| Formula | Case | Functional | Remark | TS energy relative to separated reactants [eV] | Transition-state energy relative to the adsorbed state [eV] | Reaction energy to the adsorbed products, relative to the separated reactants [eV] | net reaction energy with reactants and products at infinite separation [eV] |
|---|---|---|---|---|---|---|---|
| a-SiO2 (4.1 OH/nm²) | reaction [C2F3O2]* + HfCl4 → Cl* + [C2F3O2]HfCl3 at a full inhibitor layer of CF3COOH (bound by CF3COOH + OH* → C2O2F3* + H2O; 3.4 per nm²), less one molecule per cell,, 1.45 nm² supercell | HSE06-D3(BJ)//r2SCAN+rVV10 | not checked against measurements; one patch of a glass that a learned potential made; the slab has a lower form | 0.45 | 1.36 | -0.30 | 0.16 |